Simulation summary

Formula & Symmetry & Case & Theory & Remark & Surface energy per unit area [J m⁻²] \\
\hline
AgBa$_{4}$Ca & No. 123 & (110) face, 5.8 Å slab & HSE06 hybrid DFT & doubtful: it includes the strain energy of another functional's geometry & 0.30 \\